Computed values

## Zr–O bond cleavage in Zr(OH)$_3$-OZr(OH)$_3$ (a cluster model of ZrO$_2$) by HF$_2$⁻ in aqueous solution, 4 additional explicit water molecules, 1 M etchant, pathway in which the metal first binds the incoming group
PBE0-D3(BJ)/SMD//B3LYP-D4 results
remark: this method missed its lab check; the metal has fewer neighbors than in many solids, so may react far more easily than its film; the metal may hold too few waters; ωB97M-V's barriers on metals are below measured ones; forms with a further bridge, which can be much lower, were left out
effective activation Gibbs energy at 25 °C (maximum rise above the lowest preceding minimum, reactants included): 53.6 kJ mol⁻¹
log10 of the pseudo-first-order Eyring rate constant per bond in s⁻¹ at 25 °C and 1 mol/L etchant: 3.4

## H-terminated 3C-SiC(001)-(2×1), neutral P atom on C's site, lateral cell area of 1.52 nm²
HSE06-D3(BJ)//r²SCAN+rVV10 results
remark: r2SCAN+rVV10 missed its lab check; a carrier lies partly on the slab's underside; its electronic state is in doubt
E$_{seg}$(8→2) (negative = favourable): -0.49 eV
segregation energy from the eighth atomic layer to the fourth atomic layer (between the dimer rows) (negative if favourable): -0.08 eV
segregation energy from the eighth atomic layer to the fourth atomic layer (under a dimer row) (negative if favourable): 0.44 eV
segregation energy from the eighth atomic layer to the sixth atomic layer (negative if favourable): 0.18 eV